Rb4Hg2O in C2/m, no. 12, (010) surface, film 10.7 angstroms in thickness
functional: MACE-MPA-0 (machine-learned potential)
surface energy: 0.10 J/m²

Zr2CoSi in Pmc21, no. 26, (010) surface, film 15.9 angstroms in thickness
functional: optB88-vdW
remark: doubtful: it includes the strain energy of another functional's geometry
surface energy: 2.22 J/m²

wolframite-type gallium tantalate, (001) surface, film 5.0 angstroms in thickness
functional: HSE06 hybrid DFT
surface energy: 1.27 J/m²

Ni3Al in Pmmn, (001) surface, 4.3 Å film
functional: PET-MAD-S 1.6 (machine-learned potential)
surface energy: 2.13 J/m²

Ti2WAl in P4/mmm, no. 123, (110) surface, film 6.8 angstroms in thickness
functional: HSE06 hybrid DFT
remark: doubtful: it includes the strain energy of another functional's geometry
surface energy: 2.57 J/m²

TiAu2 in I4/mmm, no. 139, (101) surface, film 9.5 angstroms in thickness
functional: HISS
remark: doubtful: it includes the strain energy of another functional's geometry
surface energy: 1.94 J/m²

HfCu4Zn4 in I4/mmm, no. 139, (110) surface, film 11.9 angstroms in thickness
functional: r2SCAN meta-GGA
surface energy: 1.31 J/m²

PtAg2 in P2/m, no. 10, (001) surface, film 12.3 angstroms in thickness
functional: EAM (force field)
surface energy: 1.59 J/m²